DFT results

BaSr$_2$Ti$_3$O$_9$ (space group No. 123), +1% biaxial strain in the (100) plane / rigid-ion Morse (force field) / E$_{strain}$ 1.731 meV/atom / direction-averaged in-plane stress σ$_{ip}$ (positive for tension) 2.240 GPa
C11b Ti$_2$Pd, +1.5% uniaxial strain along [001] / rev-vdW-DF2 / calculated electronic band gap 0.00 eV
LuHfIn (space group No. 129) / PBEsol / E$_{form}$ -0.23 eV atom⁻¹
Hf$_2$Nb$_2$WC$_5$ (space group No. 160), +1.6% biaxial strain in the (0001) plane / r2SCAN+SOC / calculated electronic band gap 0.00 eV